When MgZrN2 [I41/amd] is calculated with DFT (r2SCAN), the computed Kane energy of the transition across the least direct gap is 0.00 eV.